DFT results

Ag4ZrMg3 (P4/mmm) | MACE-MPA-0 (machine-learned potential) | elastic constant C44 39.12 GPa | Poisson's ratio (Hill average) 0.316 | longitudinal speed of sound in a polycrystal 3.964 km/s | transverse speed of sound in a polycrystal 2.057 km/s | elastic Debye temperature 255.2 K
ZnNi6Mo (P4/mmm) | PBEsol | elastic constant C44 144.6 GPa | Poisson's ratio (Hill average) 0.294 | longitudinal speed of sound in a polycrystal 6.218 km/s | transverse speed of sound in a polycrystal 3.357 km/s | elastic Debye temperature 499.3 K
V4Ta2C3N3 (P3m1) | MACE-MPA-0 (machine-learned potential) | elastic constant C44 71.97 GPa | Poisson's ratio (Hill average) 0.298 | longitudinal speed of sound in a polycrystal 6.457 km/s | transverse speed of sound in a polycrystal 3.462 km/s | elastic Debye temperature 542.0 K
VTaNb (I4mm) | HSE06 | elastic constant C44 15.76 GPa
Zn4CdSTe4 (I-4) | MACE-MPA-0 (machine-learned potential) | elastic constant C44 27.89 GPa | Poisson's ratio (Hill average) 0.310 | longitudinal speed of sound in a polycrystal 3.681 km/s | transverse speed of sound in a polycrystal 1.933 km/s | elastic Debye temperature 209.8 K
Y4RuCu3 (P4/mmm) | PET-OMat-S (machine-learned potential) | elastic constant C44 35.55 GPa | Poisson's ratio (Hill average) 0.304 | longitudinal speed of sound in a polycrystal 4.383 km/s | transverse speed of sound in a polycrystal 2.324 km/s | elastic Debye temperature 281.9 K
SrCaPBr (R3m) | PET-MAD-S 1.6+D3(BJ) (machine-learned potential) | elastic constant C44 22.05 GPa | Poisson's ratio (Hill average) 0.250 | longitudinal speed of sound in a polycrystal 4.319 km/s | transverse speed of sound in a polycrystal 2.493 km/s | elastic Debye temperature 268.5 K
Al3InSc2N6 (P-3m1) | PET-OMAD-S+D3(BJ) (machine-learned potential) | elastic constant C44 139.0 GPa | Poisson's ratio (Hill average) 0.224 | longitudinal speed of sound in a polycrystal 9.117 km/s | transverse speed of sound in a polycrystal 5.435 km/s | elastic Debye temperature 839.4 K
Hg4SSeTe2 (R3m) | Stillinger-Weber (force field) | elastic constant C44 15.23 GPa | Poisson's ratio (Hill average) 0.350 | longitudinal speed of sound in a polycrystal 2.945 km/s | transverse speed of sound in a polycrystal 1.415 km/s | elastic Debye temperature 152.6 K
Bi2Sb2S3Se3 (R3m) | PET-OMAD-S+D3(BJ) (machine-learned potential) | elastic constant C44 35.39 GPa | Poisson's ratio (Hill average) 0.271
AuPd2V (P4/mmm) | SevenNet-0 (machine-learned potential) | elastic constant C44 68.50 GPa | Poisson's ratio (Hill average) 0.373 | longitudinal speed of sound in a polycrystal 4.420 km/s | transverse speed of sound in a polycrystal 1.988 km/s | elastic Debye temperature 268.4 K
Au2PdZn (P4/mmm) | MACE-MPA-0 (machine-learned potential) | elastic constant C44 58.84 GPa | Poisson's ratio (Hill average) 0.411 | longitudinal speed of sound in a polycrystal 3.334 km/s | transverse speed of sound in a polycrystal 1.293 km/s | elastic Debye temperature 172.0 K
Al2In3PSb4 (R3m) | PET-OMat-S (machine-learned potential) | elastic constant C44 19.19 GPa | Poisson's ratio (Hill average) 0.288 | Vickers hardness (empirical estimate) 3.259 GPa | longitudinal speed of sound in a polycrystal 3.898 km/s | transverse speed of sound in a polycrystal 2.125 km/s | elastic Debye temperature 222.7 K
CuPdSr2N (P4/mmm) | PET-MAD-S 1.6 (machine-learned potential) | elastic constant C44 26.03 GPa | Poisson's ratio (Hill average) 0.263 | longitudinal speed of sound in a polycrystal 4.545 km/s | transverse speed of sound in a polycrystal 2.578 km/s | elastic Debye temperature 310.7 K
GaAgY4 (P4/mmm) | MACE-MPA-0 (machine-learned potential) | elastic constant C44 32.14 GPa | Poisson's ratio (Hill average) 0.294 | longitudinal speed of sound in a polycrystal 3.873 km/s | transverse speed of sound in a polycrystal 2.091 km/s | elastic Debye temperature 231.1 K
InCuAgY (F-43m) | PBEsol | elastic constant C44 43.27 GPa | Drude plasma energy (mean over directions) 4.926 eV | resistivity times mean free path, ρλ (mean over directions) 14.70 10⁻¹⁶ Ω m² | Poisson's ratio (Hill average) 0.345 | longitudinal speed of sound in a polycrystal 4.082 km/s | transverse speed of sound in a polycrystal 1.983 km/s
CuMo2 (I4/mmm) | PET-MAD-S 1.6 (machine-learned potential) | elastic constant C44 70.64 GPa | Poisson's ratio (Hill average) 0.322 | longitudinal speed of sound in a polycrystal 5.755 km/s | transverse speed of sound in a polycrystal 2.950 km/s | elastic Debye temperature 402.3 K
CuAgAuPd (P4mm) | PET-OMAD-S (machine-learned potential) | elastic constant C44 70.70 GPa | Poisson's ratio (Hill average) 0.372 | longitudinal speed of sound in a polycrystal 3.956 km/s | transverse speed of sound in a polycrystal 1.786 km/s | elastic Debye temperature 244.0 K
BaHgS2 (R-3m) | PET-OMat-S (machine-learned potential) | elastic constant C44 1.52 GPa | Poisson's ratio (Hill average) 0.420
In7P4As3 (R3m) | PET-OMAD-S (machine-learned potential) | elastic constant C44 24.28 GPa | Poisson's ratio (Hill average) 0.297 | Vickers hardness (empirical estimate) 4.243 GPa | longitudinal speed of sound in a polycrystal 4.353 km/s | transverse speed of sound in a polycrystal 2.338 km/s | elastic Debye temperature 260.4 K
ordered CdS0.2Se0.8 (I-4m2) | Stillinger-Weber (force field) | elastic constant C44 37.64 GPa | Poisson's ratio (Hill average) 0.250 | longitudinal speed of sound in a polycrystal 4.212 km/s | transverse speed of sound in a polycrystal 2.432 km/s | elastic Debye temperature 267.7 K
Ca4AsS2Cl (I4/mmm) | MACE-MPA-0 (machine-learned potential) | elastic constant C44 26.56 GPa | Poisson's ratio (Hill average) 0.234 | longitudinal speed of sound in a polycrystal 5.814 km/s | transverse speed of sound in a polycrystal 3.429 km/s | elastic Debye temperature 387.6 K
Hf4O2AsTe (P-6m2) | SevenNet-l3i5 (machine-learned potential) (remark: doubtful: it relaxed to a cell whose proportions differ from the given one's by over 8%) | elastic constant C44 37.64 GPa | Poisson's ratio (Hill average) 0.379 | longitudinal speed of sound in a polycrystal 4.148 km/s | transverse speed of sound in a polycrystal 1.830 km/s | elastic Debye temperature 242.8 K
MgCaSe2 (P4/mmm) | PET-OMAD-S+D3(BJ) (machine-learned potential) | elastic constant C44 29.22 GPa | Poisson's ratio (Hill average) 0.238 | longitudinal speed of sound in a polycrystal 5.245 km/s | transverse speed of sound in a polycrystal 3.076 km/s | elastic Debye temperature 362.5 K